r2SCAN-D4/SMD//B3LYP-D4 gives Si-N bond breaking by aqueous NH4⁺/HF2⁻ etchant in the Si nitride model cluster Si(NH2)(OH)2-N(SiH3)2 (3 further explicit waters, etchant at 1 mol/L, its parts already together, associative path) (remark: this method missed its lab check) a ΔG(INT3, adduct) vs. separated reactants at 25 °C of -15.3 kJ/mol, a ΔG(isolated reactants → Si–N cleavage TS4) at 25 °C of -7.7 kJ/mol and a relative free energy of the product complex (PC) at 25 °C, with the sum of the isolated reactants set to zero of -54.1 kJ/mol.

ωB97M-V/C-PCM//B3LYP-D4 gives HF/H3O⁺-mediated aqueous Si-O bond scission in Si(OH)3-OSi(CH3)3, modelling a silylated oxide or a low-k film (3 further explicit waters, etchant at 1 mol/L, its parts already together, associative path) (remark: this method missed its lab check) a ΔG(INT3, adduct) vs. separated reactants at 25 °C of 30.5 kJ/mol, a ΔG(isolated reactants → Si–O cleavage TS4) at 25 °C of 37.0 kJ/mol and a relative free energy of the product complex (PC) at 25 °C, with the sum of the isolated reactants set to zero of 15.6 kJ/mol.

PBE0-D3(BJ)/SMD//B3LYP-D4 gives the aqueous cleavage of the Si-O bond of Si(OH)3-OSi(OH)3 (a cluster model of SiO2) by HF (1 further explicit water, etchant at 1 mol/L, associative path) (remark: this method missed its lab check) a ΔG(INT3, adduct) vs. separated reactants at 25 °C of 39.1 kJ/mol and a relative free energy of the product complex (PC) at 25 °C, with the sum of the isolated reactants set to zero of 4.5 kJ/mol.

LC-ωPBE-D3(BJ)/SMD//B3LYP-D4 predicts that the aqueous cleavage of the Si-O bond of SiF3-OSn(OH)3 (a cluster model of a silicate of Sn) by F⁻ (3 further explicit waters, etchant at 1 mol/L, associative path) (remark: this method missed its lab check; includes the metal's uptake of water; the metal may hold too few waters; forms with a further bridge, which can be much lower, were left out) has a ΔG(INT3, adduct) vs. separated reactants at 25 °C of -65.7 kJ/mol, a free energy of the adduct INT4 relative to the isolated reactants at 25 °C of -63.7 kJ/mol, a Gibbs free energy of the fifth transition state (Si–O bond cleavage) relative to the separated reactants at 25 °C of -30.1 kJ/mol and a relative free energy of the product complex (PC) at 25 °C, with the sum of the isolated reactants set to zero of -43.9 kJ/mol.

ωB97M-V/C-PCM//B3LYP-D4 gives the aqueous-phase reaction of HF2⁻/NH4⁺ with the low-k OSG model cluster Si(CH3)(OH)2–OSi(OH)3 that breaks the Si–O bond (3 further explicit waters, etchant at 1 mol/L, its parts already together, associative path) (remark: this method missed its lab check) a ΔG(INT3, adduct) vs. separated reactants at 25 °C of 48.3 kJ/mol and a relative free energy of the product complex (PC) at 25 °C, with the sum of the isolated reactants set to zero of 10.1 kJ/mol.

r2SCAN-D4/SMD//B3LYP-D4 predicts that the aqueous-phase attack of the H2F3⁻ ion that cleaves the Si–N bond of Si(NHSiH3)(NH2)2-NHSiH3 (a cluster representing silicon nitride) (3 further explicit waters, etchant at 1 mol/L, associative path) (remark: this method missed its lab check) has a ΔG(INT3, adduct) vs. separated reactants at 25 °C of -74.9 kJ/mol, a free energy of the adduct INT4 relative to the isolated reactants at 25 °C of -49.5 kJ/mol, a Gibbs free energy of TS5 (H transfer) relative to the separated reactants at 25 °C of -44.7 kJ/mol, a relative Gibbs energy of intermediate 5 (adduct, 25 °C, separated reactants = 0) of -46.0 kJ/mol, a G_rel of the 6th TS (Si–N bond scission, T = 25 °C, zero at separated reactants) of -37.5 kJ/mol and a relative free energy of the product complex (PC) at 25 °C, with the sum of the isolated reactants set to zero of -86.3 kJ/mol.

LC-ωPBE-D3(BJ)/SMD//B3LYP-D4 gives the aqueous cleavage of the Si-O bond of Si(NH2)2(OH)-OSiH3 (a cluster model of silicon oxynitride) by F⁻ with NH4⁺ (3 further explicit waters, etchant at 1 mol/L, its parts already together, associative path) (remark: this method missed its lab check) a ΔG(INT3, adduct) vs. separated reactants at 25 °C of -28.9 kJ/mol, a ΔG(isolated reactants → Si–O cleavage TS4) at 25 °C of 39.2 kJ/mol and a relative free energy of the product complex (PC) at 25 °C, with the sum of the isolated reactants set to zero of 3.5 kJ/mol.

r2SCAN-D4/SMD//B3LYP-D4 gives H3PO4-induced splitting of Zr(OH)3-OZr(OH)3 (ZrO2 model cluster) at its Zr–O bond under aqueous conditions (2 further explicit waters, etchant at 1 mol/L, a path on which the metal first binds the new group) (remark: this method missed its lab check; includes the metal's uptake of water; the metal may hold too few waters; forms with a further bridge, which can be much lower, were left out) a free-energy change from the separated reactants to the third intermediate at 25 °C (scissile bond intact, incoming non-water group coordinated to the metal) of -131.9 kJ/mol, a ΔG(isolated reactants → Zr–O cleavage TS4) at 25 °C of -88.2 kJ/mol and a relative free energy of the product complex (PC) at 25 °C, with the sum of the isolated reactants set to zero of -91.2 kJ/mol.

LC-ωPBE-D3(BJ)/SMD//B3LYP-D4 gives the Si(NH2)2F-NHSiH3 + H3PO4 reaction in water (Si–N bond breaking, silicon nitride cluster model) (6 further explicit waters, etchant at 1 mol/L, associative path) (remark: this method missed its lab check) a ΔG(INT3, adduct) vs. separated reactants at 25 °C of -50.6 kJ/mol, a G_rel of the 4th TS (H transfer, 25 °C, zero at separated reactants) of -54.9 kJ/mol, a free energy of the adduct INT4 relative to the isolated reactants at 25 °C of -70.0 kJ/mol, a relative Gibbs energy of intermediate 5 (adduct, 25 °C, separated reactants = 0) of -104.3 kJ/mol, a G_rel of the 6th TS (Si–N bond scission, T = 25 °C, zero at separated reactants) of -64.9 kJ/mol and a relative free energy of the product complex (PC) at 25 °C, with the sum of the isolated reactants set to zero of -89.4 kJ/mol.

LC-ωPBE-D3(BJ)/SMD//B3LYP-D4 predicts that aqueous-phase silicon–nitrogen bond hydrolysis assisted by H3PO4 in silicon nitride modeled as the SiF3-NHSi(OH)3 cluster (3 further explicit waters, etchant at 1 mol/L, associative path) (remark: this method missed its lab check) has a ΔG(INT3, adduct) vs. separated reactants at 25 °C of -42.6 kJ/mol, a free energy of the adduct INT4 relative to the isolated reactants at 25 °C of -28.2 kJ/mol, a relative Gibbs energy of intermediate 5 (adduct, 25 °C, separated reactants = 0) of 16.6 kJ/mol, a G_rel of the 6th TS (Si–O bond scission, T = 25 °C, zero at separated reactants) of 24.1 kJ/mol, a Gibbs free energy of intermediate 6 (adduct) relative to the separated reactants at 25 °C of -17.2 kJ/mol and a Gibbs free energy of the Si–N-cleavage TS7 relative to the free reactants at 25 °C of -1.5 kJ/mol.

r2SCAN-D4/SMD//B3LYP-D4 gives H2O2-mediated Si–O bond scission in the SiO2 model cluster SiF3-OSi(OH)3 in water without cleavage of the etchant's O–O bond (3 further explicit waters, etchant at 1 mol/L, associative path) (remark: this method missed its lab check) a ΔG(INT3, adduct) vs. separated reactants at 25 °C of 33.6 kJ/mol, a ΔG‡ of TS4 measured from the separated reactants at 25 °C (Si–O scission and H transfer) of 43.7 kJ/mol and a relative free energy of the product complex (PC) at 25 °C, with the sum of the isolated reactants set to zero of 37.8 kJ/mol.

PBE0-D3(BJ)/SMD//B3LYP-D4 predicts that the Ti–O bond-breaking reaction between HF2⁻ and Ti(OH)3-OSi(OH)3 (titanium silicate in the cluster approximation) under aqueous conditions (3 further explicit waters, etchant at 1 mol/L, a path on which the metal first binds the new group) (remark: this method missed its lab check; includes the metal's uptake of water; the metal may hold too few waters; forms with a further bridge, which can be much lower, were left out) has a free-energy change from the separated reactants to the third intermediate at 25 °C (scissile bond intact, incoming non-water group coordinated to the metal) of -27.4 kJ/mol, a ΔG(isolated reactants → Ti–O cleavage TS4) at 25 °C of -23.5 kJ/mol and a relative free energy of the product complex (PC) at 25 °C, with the sum of the isolated reactants set to zero of -32.0 kJ/mol.

LC-ωPBE-D3(BJ)/SMD//B3LYP-D4 gives aqueous Si-N bond rupture in the Si(OSiH3)(NH2)2-NHSiH3 cluster model of Si oxynitride with H3PO4 and H3O⁺ as co-reactants (3 further explicit waters, etchant at 1 mol/L, its parts already together, associative path) (remark: this method missed its lab check) a ΔG(INT3, adduct) vs. separated reactants at 25 °C of -73.2 kJ/mol, a ΔG(isolated reactants → Si–O cleavage TS4) at 25 °C of -45.2 kJ/mol, a free energy of the adduct INT4 relative to the isolated reactants at 25 °C of -69.0 kJ/mol, a Gibbs free energy of TS5 (H transfer) relative to the separated reactants at 25 °C of -69.3 kJ/mol, a relative Gibbs energy of intermediate 5 (adduct, 25 °C, separated reactants = 0) of -70.7 kJ/mol and a Gibbs energy of the sixth transition state relative to the separated reactants (Si-O forms, 25 °C) of -45.8 kJ/mol.

ωB97M-V/C-PCM//B3LYP-D4 predicts that SiHF2-SiH3 + HF2⁻ + NH4⁺ (aqueous Si–Si cleavage, Si cluster model) (3 further explicit waters, etchant at 1 mol/L, its parts already together, associative path) (remark: this method missed its lab check) has a relative Gibbs energy of IM3 at 25 °C (bond broken, new group bound to the center, separated reactants = 0) of 48.0 kJ/mol and a relative free energy of the product complex (PC) at 25 °C, with the sum of the isolated reactants set to zero of -139.8 kJ/mol.

r2SCAN-D4/SMD//B3LYP-D4 predicts that the Ge-Ge bond of the germanium cluster model Ge(OH)3-GeH3 undergoing oxidation by peroxyacetic acid plus HF in aqueous solution (3 further explicit waters, etchant at 1 mol/L, its parts already together, multistep oxidation) (remark: this method missed its lab check) has a ΔG(INT3, adduct) vs. separated reactants at 25 °C of 39.8 kJ/mol, a Gibbs energy of the fourth transition state relative to the separated reactants (Ge-O forms, Ge-Ge breaks, O-O breaks and H transfer, 25 °C) of 45.9 kJ/mol and a relative free energy of the product complex (PC) at 25 °C, with the sum of the isolated reactants set to zero of -358.2 kJ/mol.

ωB97M-V/C-PCM//B3LYP-D4 gives the SiF3-NHSi(OH)3 + H3O⁺ acid hydrolysis reaction in water (Si–N cleavage, silicon nitride cluster model) (3 further explicit waters, etchant at 1 mol/L, associative path) (remark: this method missed its lab check) a ΔG(INT3, adduct) vs. separated reactants at 25 °C of 25.8 kJ/mol, a ΔG(isolated reactants → Si–N cleavage TS4) at 25 °C of 37.7 kJ/mol and a relative free energy of the product complex (PC) at 25 °C, with the sum of the isolated reactants set to zero of -30.9 kJ/mol.